Calculated properties

gas-phase ion-pair formation e⁻ + iPr → CH3CH⁺ (rearranged) + CH3⁻ + e⁻, parent molecule: isopropyl radical / ωB97M-V//ωB97X-D3(BJ) (remark: not checked against measurements) / thermochemical onset at 0 K 11.35 eV
gas-phase ion-pair formation e⁻ + InHMeCl → InHCl⁺ + CH3⁻ + e⁻ / B2GP-PLYP-D3(BJ)//ωB97X-D3(BJ) (remark: not checked against measurements) / thermochemical onset at 0 K 10.06 eV